Measurements on La (phase not stated) find a work function of 3.3 eV (thermionic). According to DFT (LDA), a (001)-oriented surface of fcc lanthanum (12.8 Å film) has a work function of 3.00 eV.